Calculations on Np2Rh2Zn [P4/mbm] with HSE yield a calculated band gap of 0.0 eV.